Calculations on tetragonal Pt4 Ru1 Zn1 (P4/mmm) with PET-OMat-S (machine-learned potential) yield an elastic constant C44 of 93.32 GPa, a Poisson's ratio (Hill average) of 0.327, a longitudinal speed of sound in a polycrystal of 4.411 km/s, a transverse speed of sound in a polycrystal of 2.237 km/s and an elastic Debye temperature of 303.2 K.

With GGA-PBEsol, we obtain for tetragonal Bi2 I1 O4 Yb1 (P4/mmm) an elastic constant C44 of 22.03 GPa, a Poisson's ratio (Hill average) of 0.270, a longitudinal speed of sound in a polycrystal of 3.275 km/s, a transverse speed of sound in a polycrystal of 1.838 km/s and an elastic Debye temperature of 233.3 K.

With PET-OMat-S (machine-learned potential), we obtain for PtPd6Ag (P4/mmm) an elastic constant C44 of 65.46 GPa and a Poisson's ratio (Hill average) of 0.387.

Calculations on tetragonal Al5 Ir1 Ti4 (P4/mmm) with MACE-MPA-0 (machine-learned potential) yield an elastic constant C44 of 114.7 GPa, a Poisson's ratio (Hill average) of 0.277, a longitudinal speed of sound in a polycrystal of 6.475 km/s, a transverse speed of sound in a polycrystal of 3.596 km/s and an elastic Debye temperature of 476.0 K.

Calculations on hexagonal ordered Sn2CTe0.5Se0.5 (P-6m2) with SevenNet-l3i5 (machine-learned potential) (remark: doubtful: it relaxed to a cell whose proportions differ from the given one's by over 8%) yield an elastic constant C44 of 8.14 GPa, a Poisson's ratio (Hill average) of 0.382, a longitudinal speed of sound in a polycrystal of 3.095 km/s, a transverse speed of sound in a polycrystal of 1.355 km/s and an elastic Debye temperature of 164.6 K.

Calculations on HgS (R3m) with r²SCAN yield an elastic constant C44 of 12.32 GPa, a Poisson's ratio (Hill average) of 0.385, a longitudinal speed of sound in a polycrystal of 3.237 km/s, a transverse speed of sound in a polycrystal of 1.400 km/s and an elastic Debye temperature of 158.8 K. As measured, HgS (cinnabar, P3121) has a longitudinal speed of sound of 2.4 km/s and a transverse speed of sound of 1.27 km/s. As measured, HgS (phase not stated) has a Debye temperature of 152 K (calorimetric, extrapolated to 0 K).

Calculations on trigonal Cr1 La1 N2 (P3_121) with MACE-MPA-0 (machine-learned potential) yield an elastic constant C44 of 64.65 GPa, a Poisson's ratio (Hill average) of 0.333, a longitudinal speed of sound in a polycrystal of 5.784 km/s, a transverse speed of sound in a polycrystal of 2.891 km/s and an elastic Debye temperature of 397.0 K.

Calculations on tetragonal Pt7 W1 (I4/mmm) with MACE-MPA-0 (machine-learned potential) yield an elastic constant C44 of 90.11 GPa, a Poisson's ratio (Hill average) of 0.364, a longitudinal speed of sound in a polycrystal of 4.278 km/s, a transverse speed of sound in a polycrystal of 1.975 km/s and an elastic Debye temperature of 264.9 K.